Computed values

Compound & Space group & Case & Method & Result \\
\hline
Ta2NbSi6 & C222 & +2.4% biaxial strain in the (001) plane & PET-OMAD-S (machine-learned potential) & cell volume per atom 15 Å³/atom \\
Ge2SSe & Pmn21 & - & rVV10 & E − E(Pm ordering) 1.292 meV per atom \\